At the HSE06, on the structure from HSEsol, of the electrons alone, at long wavelengths level, zinc-blende GaAs (space group F-43m) shows a n_HSE06 of 3.256 and a HSE06 birefringence of 0.000. Experimentally, GaAs (F-43m) has a refractive index of 3.6 (zincblende, single crystal, n0).
According to HSE06, on the structure from r2SCAN, of the electrons alone, at long wavelengths, scheelite-type LiLuF4 has a n_HSE06 of 1.484 and a HSE06 birefringence of 0.025. Measurements on LiLuF4 (I41/a) find a refractive index of 1.49 (single crystal, at 1000 nm, along c).